Simulation summary

Q: What does r²SCAN give for the titanium arsenide Ti4As3 (I-43d, No. 220)?
A: The ε1 at 633 nm is -2.9 and the imaginary part of the dielectric constant at a wavelength of 633 nm is 14.

Q: What does r²SCAN give for intermetallic LiGdNiSn (F-43m, No. 216)?
A: The formation enthalpy is -0.57 eV per atom.

Task: estimate the r²SCAN result for the manganese iron boride MnFeB (Cmcm, No. 63).
Answer: shear modulus μ 130 GPa, tensile modulus 320 GPa, Poisson's coefficient ν 0.23, theoretical density 7.09 g/cm^3, bulk modulus of elasticity 200 GPa and universal anisotropy 0.17

Task: estimate the r²SCAN result for intermetallic Ti3Ag2 (I4/mmm, No. 139).
Answer: volume scaling exponent of the magnetic moment 1.45 and bulk modulus of elasticity 117 GPa

Q: What does r²SCAN give for the lanthanum ruthenium carbide La7Ru4C9 (C2/m, No. 12)?
A: The average net Bader charge per La atom is 1.56 e, the average net Bader charge per Ru atom is -0.16 e and the average net Bader charge per C atom is -1.14 e.

Q: What does r²SCAN give for intermetallic TiFe2Ni9 (P4/mmm, No. 123)?
A: The Ti local moment is -0.13 μ_B and the Fe local moment is 3.25 μ_B.

Q: What does r²SCAN give for the platinum gallium silicide Pt5GaSi (P4/mmm, No. 123)?
A: The Pt 5d PDOS per atom integrated over occupied states is 9.0, the occupied Pt 5d band centre relative to EF is -3.33 eV, the Ga 4s PDOS per atom integrated over occupied states is 1.2, the occupied Ga 4s band centre relative to EF is -7.06 eV, the Ga 4p PDOS per atom integrated over occupied states is 2.1 and the occupied Ga 4p band centre relative to EF is -4.64 eV.

Task: estimate the r2SCAN+rVV10 result for PdZr6Cl15 (Im-3m).
Answer: unscreened Drude plasma energy 1.21 eV, lowest bulk plasmon energy 9.19 eV, absorptance averaged over the solar spectrum in the opaque limit 80 %, visible light transmission (VLT) through a 10 nm film 77 % and mean ε2 over 800–2500 nm (interband only, no Drude term) 2.1